Calculated properties

When the band of the antisymmetric Ta-O stretch of OH bonded to Ta (mixed with the bend of OH bonded to Ta; one mode per cell) at the reacting site before the step Ta-O-H* + HfCl4 → Ta-O-HfCl3* + HCl (earlier: TaCl5 binds at O-H and loses Cl as HCl, then H2O replaces the grafted group's Cl with OH, releasing HCl (four times)) on α-cristobalite SiO₂(101) slab bearing 4.9 single silanols (≡Si-OH) per square nanometer of surface (cell area 1.6 nm²) is calculated with rev-vdW-DF2 (remark: not checked against measurements), the surface-normal component of the infrared intensity per cell is 25 km/mol.